First-principles data

DD-PBE0 on HSE06 geometries predicts that the Ti–Zr complex (Ti_Hf–Zr_Hf) in m-HfO₂ (charge -1, spin 1/2, about C1 symmetry, nucleus: O with 1 Ti at 2.03 Å, 1 Zr at 2.03 Å and 1 Hf at 2.09 Å, 2.03 Å from the atom with the most spin) has an isotropic part of the ¹⁷O hyperfine tensor of 4.35 MHz, an anisotropic part b of the ¹⁷O hyperfine interaction (A∥ = a_iso + 2b) of -1.75 MHz, an eQV_zz/h at the ¹⁷O nucleus of -1.10 MHz and a N↑ − N↓ in the atom's Voronoi cell of 0.014 electrons.

DD-PBE0 on HSE06 geometries predicts that the Sc–vacancy complex (Sc_Mg–V_Mg) in MgO [Fm3̄m, no. 225] (charge 0, spin 1/2, about Cs symmetry, nucleus: O with 6 Mg at 2.08 to 2.14 Å, 2.94 Å from the atom with the most spin, mean of 2 alike) (remark: HSE06, which gave the structure, may spread the hole too far) has an isotropic part of the ¹⁷O hyperfine tensor of -2.56 MHz, an anisotropic part b of the ¹⁷O hyperfine interaction (A∥ = a_iso + 2b) of -4.18 MHz, an eQV_zz/h at the ¹⁷O nucleus of -0.65 MHz and a N↑ − N↓ in the atom's Voronoi cell of 0.022 electrons.

r2SCAN on HSE06 geometries gives the F–Sr complex (F_O–Sr_Hf) in ordered Hf₀.₅Zr₀.₅O₂ [Pc, no. 7] (polar orthorhombic phase, Hf and Zr in alternate (001) planes, charge 0, spin 1/2, on the O site with 2 Hf and 1 Zr at a mean 2.11 Å, about C1 symmetry, nucleus: O with 1 Hf at 2.01 Å, 1 Zr at 2.14 Å, 1 O at 2.26 Å and 1 Sr at 2.52 Å, 2.26 Å from the atom with the most spin) (remark: this charge is never the stable one; the defect's images may have set the spin's place; in a test radical the isotropic part was over 25% off the all-electron value) an isotropic part of the ¹⁷O hyperfine tensor of -69.3 MHz and an anisotropic part b of the ¹⁷O hyperfine interaction (A∥ = a_iso + 2b) of -69.3 MHz.

DD-PBE0 on HSE06 geometries predicts that the Fe–Ge complex (Fe_Ga–Ge_Ga) in monoclinic Ga₂O₃ (charge +1, spin 5/2, on the Ga site with 4 O at a mean 1.84 Å and the Ga site with 6 O at a mean 2.00 Å, about C1 symmetry, nucleus: O with 2 Ga at 1.84 to 1.95 Å and 1 Fe at 1.93 Å, 1.93 Å from the atom with the most spin) has an isotropic part of the ¹⁷O hyperfine tensor of -13.9 MHz, an anisotropic part b of the ¹⁷O hyperfine interaction (A∥ = a_iso + 2b) of -2.71 MHz, an eQV_zz/h at the ¹⁷O nucleus of 4.27 MHz and a N↑ − N↓ in the atom's Voronoi cell of 0.153 electrons.